loss of one H atom from adsorbed CH2NH2 to the surface, forming CHNH2* and H*, on Si-terminated Mo5Si3(110) was studied in rev-vdW-DF2 (remark: this method missed its lab check), where its activation barrier from the adsorbed reactant equals 0.87 eV.
Within rev-vdW-DF2, CH3CH2OH* dissociating to CH3CHOH* + H* on Ru(0001) at 3.1 Me-amd/nm² (1.59 nm² cell, Me-amd: N,N'-dimethylacetamidinate) (remark: this method missed its lab check on clean surfaces' barriers) is found to have an activation barrier from the adsorbed reactant of 1.06 eV, a reverse activation barrier from the separately adsorbed products of 0.70 eV and an energy of the transition state relative to the gas-phase reactant of 0.61 eV.
the reaction Ti(CH3CH(CH3)O)4* → Ti(CH3CH(CH3)O)3(CH3C(CH3)O)* + H* on Si-terminated C54-TiSi2(111) precovered with 13.2 H per nm² (lateral cell area: 1.82 nm²) was studied in optB88-vdW//rev-vdW-DF2 (remark: the same calculation in rev-vdW-DF2 missed its lab check on clean surfaces' barriers; the surface itself rearranges; the layer has a lower arrangement that the search missed; the layer rearranges into a higher form than its reference, and a lower one may exist; the search may have missed a lower arrangement of the layer; may include a further rebuilding of the surface), where its activation barrier from the adsorbed reactant equals 1.81 eV.
the reaction CHNH* → CH* + NH* on Al/Ni-terminated NiAl(110) precovered with 5.3 Al(CH3) per nm² (0.94 nm² cell) was studied in r²SCAN+rVV10//rev-vdW-DF2 (remark: the same calculation in rev-vdW-DF2 missed its lab check on clean surfaces' barriers), where its activation barrier from the adsorbed reactant equals 1.37 eV and its energy of the transition state less that on the clean surface, both relative to the gas equals 0.53 eV.
Within RPBE//rev-vdW-DF2, the reaction Mo((CH3)3CN)2(NH3)* → Mo((CH3)3CN)2(NH2)* + H* on Mo/N-terminated β-Mo2N(001) (remark: the program warned about an electronic state) is found to have an activation barrier from the adsorbed reactant of 1.26 eV.
Within r²SCAN+rVV10//rev-vdW-DF2, the reaction MoCp(CO)2(NO)* → Mo(CO)2(NO)* + (Cp)* on Mo(110) precovered with 9.1 NH per nm² (1.75 nm² cell) (remark: the same calculation in rev-vdW-DF2 missed its lab check on clean surfaces' barriers; the layer has a lower arrangement that the search missed; the layer rearranges into a higher form than its reference, and a lower one may exist; a lower path may have been missed; DFT didn't follow the whole path) is found to have an activation barrier from the adsorbed reactant of 4.55 eV and an energy of the transition state relative to the gas-phase reactant of -1.38 eV.
Hf(NH3)Br4* dissociation to Hf(NH2)Br4* + H* on the HfN(100) surface exposing both Hf and N was studied in rev-vdW-DF2 (remark: this method missed its lab check; a much lower path may exist), where its activation barrier from the adsorbed reactant equals 1.68 eV.
Within RPBE//rev-vdW-DF2, the bond scission of adsorbed HCOO that gives HCO* and O* on rhodium (100) is found to have an activation barrier from the adsorbed reactant of 1.16 eV.
Ru(C2H5)Cl3* dissociation to Ru(C2H4)Cl3* + H* on the RuAl(110) surface exposing both Al and Ru was studied in rev-vdW-DF2 (remark: this method missed its lab check), where its activation barrier from the adsorbed reactant equals 0.59 eV.
the reaction SiH* → H* + Si* on Si-terminated Mo3Si(110) precovered with 8.9 C per nm² (1.35 nm² cell) was studied in rev-vdW-DF2 (remark: this method missed its lab check on clean surfaces' barriers; the surface itself rearranges; the layer rearranges into a higher form than its reference, and a lower one may exist; the barrier may be far too high, as the path may not begin at the reactant's lowest pose; may include a further rebuilding of the surface), where its activation barrier from the adsorbed reactant equals 0.82 eV.
CHCC* → CH* + C2* on D0₂₃ ZrAl3(110) (Al-terminated) was studied in optB88-vdW//rev-vdW-DF2 (remark: the same calculation in rev-vdW-DF2 missed its lab check), where its activation barrier from the adsorbed reactant equals 1.51 eV.
Within RPBE//rev-vdW-DF2, the elementary step Ir(acac)3(ads) → Ir(CH3C(O)CC(CH3)O)(acac)2(ads) + H(ads) on H-precovered Ir(211) (5.5 H/nm²) (1.82 nm² cell, acac: acetylacetonate) (remark: the reactant is unbound in this method, so this means little) is found to have an activation barrier from the adsorbed reactant of 1.00 eV.
the reaction CH3CCHCCH* → CH3CCHC* + CH* on Al-terminated Ni2Al3(10-11) was studied in r²SCAN+rVV10//rev-vdW-DF2 (remark: the same calculation in rev-vdW-DF2 missed its lab check), where its activation barrier from the adsorbed reactant equals 1.41 eV.
Within r²SCAN+rVV10//rev-vdW-DF2, the bond scission of adsorbed CHCHCHCHC that gives CCHCHCHC* and H* on platinum (111) (remark: the same calculation in rev-vdW-DF2 missed its lab check) is found to have an activation barrier from the adsorbed reactant of 0.57 eV.
Within RPBE//rev-vdW-DF2, the elementary step CH3CH2CCHCCHCH* → CHCHCCHC* + C2H5* on CoSi2(110) with mixed Co/Si termination is found to have an activation barrier from the adsorbed reactant of 1.51 eV.
Within optB88-vdW//rev-vdW-DF2, the reaction Cu(hfac)(vtms)* → Cu(CF3C(O)CC(CF3)O)(vtms)* + H* on Cu(111) (hfac: hexafluoroacetylacetonate, vtms: vinyltrimethylsilane, SiC5H12) (remark: the same calculation in rev-vdW-DF2 missed its lab check) is found to have an activation barrier from the adsorbed reactant of 2.40 eV and an energy of the transition state relative to the gas-phase reactant of 0.83 eV.